{"compound": "Nb2SrBaO6", "space_group": "Fm-3m", "method": "PET-OMat-S (machine-learned potential)", "cell volume per atom [A^3/atom]": 14}
{"compound": "Cd4BrCl7", "space_group": "Pm", "method": "r2SCAN+D4", "formation energy from the elements [eV/atom]": -1.4}
{"compound": "TlAlK2Te4", "space_group": "I-42m", "method": "SevenNet-0 (machine-learned potential)", "remark": "without LO-TO splitting", "top zone-centre optical mode [cm-1]": 271}
{"compound": "SnPb2SiO8", "space_group": "Immm", "method": "DSH", "theoretical direct band gap [eV]": 2.480}
{"compound": "IrNaS2", "space_group": "R3m", "method": "r2SCAN+D3(BJ)-ATM", "remark": "doubtful: it includes the strain energy of another functional's geometry", "formation energy from the elements [eV/atom]": -0.9}
{"compound": "Zr2GeSiO8", "space_group": "I-4", "method": "DFT-r2SCAN", "theoretical direct band gap [eV]": 4.860}
{"compound": "Lu2S2BrI", "space_group": "Pmm2", "method": "optB88-vdW", "cell volume per atom [A^3/atom]": 30}
{"compound": "Ag2MgGeTe4", "space_group": "I-42m", "method": "DFT-HSE06", "theoretical bandgap energy [eV]": 0.8}
{"compound": "Nb2LiNaS4", "space_group": "P-3m1", "method": "DFT-PBEsol", "B_0 [GPa]": 87}
{"compound": "Cu2ThSb2", "space_group": "P-3m1", "method": "r2SCAN+D3(BJ)-ATM+SOC", "formation energy from the elements [eV/atom]": -0.5}
{"compound": "NaBrF2", "space_group": "P63/mmc", "system": "-0.5% [0001] uniaxial strain", "method": "DFT-r2SCAN", "static dielectric constant κ": 6}
{"compound": "ZnCdGa4O8", "space_group": "F-43m", "method": "PBEsol+D3(BJ)", "m_e* [m₀]": 0.21}
{"compound": "Zn2Cu4SiGeS8", "space_group": "Pm", "method": "SevenNet-l3i5 (machine-learned potential)", "frequency of the lowest Γ-point optical mode (negative values denote imaginary frequencies) [cm-1]": 59.19}
{"compound": "MgCdSe2", "space_group": "I41/amd", "method": "PET-OMAD-S (machine-learned potential)", "max. Γ phonon freq. (computed cell) [cm-1]": 217.0}
{"compound": "Rb2GeClBr3", "space_group": "Immm", "method": "DFT-r2SCAN", "remark": "without LO-TO splitting", "top zone-centre optical mode [cm-1]": 125}
{"compound": "Zr2Sn2PtS10", "space_group": "P-3m1", "method": "r2SCAN+rVV10", "lattice parameter along the a axis [angstrom]": 3.638, "lattice constant c [angstrom]": 28.82, "calculated density [g/cc]": 4.702, "avg. NN distance r_NN [angstrom]": 2.531}
{"compound": "TiSiC2", "space_group": "P3m1", "method": "DFT-r2SCAN", "cell volume per atom [A^3/atom]": 12}
{"compound": "PtSrAs", "space_group": "P-6m2", "method": "DFT-HSE06", "remark": "doubtful: it includes the strain energy of another functional's geometry", "formation energy from the elements [eV/atom]": -1.1}
{"compound": "MgCdZn3S5", "space_group": "R3m", "system": "-1% biaxial strain in the (0001) plane", "method": "DFT-r2SCAN", "static dielectric constant κ": 8}
{"compound": "Au4Cs6BrCl", "space_group": "I4/mmm", "method": "DD-RSH-CAM", "theoretical bandgap energy [eV]": 2.6}
{"compound": "SrMg2H6", "space_group": "P-31m", "method": "DFT-PBEsol", "static dielectric constant κ": 22}
{"compound": "GeS2", "space_group": "I-42d", "system": "(110) biaxial strain, ε = +1.2%", "method": "MACE-MPA-0 (machine-learned potential)", "total energy per atom referenced to zero strain [meV/atom]": 0.919, "mean in-plane normal stress in the tension-positive convention [GPa]": 0.488}
{"compound": "AlY3GeO8", "space_group": "Cm", "method": "DD-r2SCANH", "theoretical direct band gap [eV]": 5.812}
{"compound": "La2CN2O2", "space_group": "P-3m1", "method": "CHGNet 0.3.0 (machine-learned potential)", "cell volume per atom [A^3/atom]": 17}
{"compound": "Zn4CuPd", "space_group": "C2/m", "method": "DFT-HSE06", "cell volume per atom [A^3/atom]": 14}
{"compound": "CsO", "space_group": "Cmce", "method": "DFT-PBEsol", "direction-averaged optical dielectric constant": 3.393, "directionally averaged long-wavelength refractive index": 1.842}
{"compound": "Si5C", "space_group": "P3m1", "system": "-1.6% biaxial strain in the (0001) plane", "method": "DFT-r2SCAN", "frequency of the lowest Γ-point optical mode (negative values denote imaginary frequencies) [cm-1]": 108.5}
{"compound": "RuTi2Hf2", "space_group": "R-3m", "method": "WC", "frequency of the lowest Γ-point optical mode (negative values denote imaginary frequencies) [cm-1]": 120.3}
{"compound": "Al3Nb2", "space_group": "P4/m", "method": "optB88-vdW", "formation energy from the elements [eV/atom]": -0.3}
{"compound": "AuCoSe2", "space_group": "P63/mmc", "method": "DFT-PBEsol", "frequency of the lowest Γ-point optical mode (negative values denote imaginary frequencies) [cm-1]": 25.92}
{"compound": "Nb2GaC", "space_group": "R-3m", "method": "DFT-PBEsol", "ρ_ab (phonon-limited, 300 K) [μΩ-cm]": 24.02, "c-axis electron-phonon resistivity at room temperature [μΩ-cm]": 25.71, "total EPC strength λ": 0.586, "mean free path l_e of conduction electrons at room temperature [nm]": 5.479}
{"compound": "SnB2TiO6", "space_group": "R-3", "method": "rev-vdW-DF2", "remark": "doubtful: it includes the strain energy of another functional's geometry", "formation energy from the elements [eV/atom]": -2.5}